Crystal, Case, Functional, Result
"CuCl + SiH3 → Cu + SiH3Cl (abstraction, gas phase)", -, ωB97X-D3(BJ), length of the new silicon–chlorine bond in the second reaction product 2.05 angstrom; MBO of the newly formed Si–Cl bond in product 2 1.13; Hirshfeld charge of the silicon atom in the second product 0.34 e
the transition state of the gas-phase reaction MoCl5 + Si(NH2)(OSiH3)3 → Mo(NH2)Cl4 + SiCl(OSiH3)3, doublet path; second reactant: a molecular model of an amino group on oxide; surface modeled: silicon oxynitride, ωB97X-D3(BJ), forming Si–Cl bond length 2.12 angstrom; MBO of the forming Si–Cl bond 0.85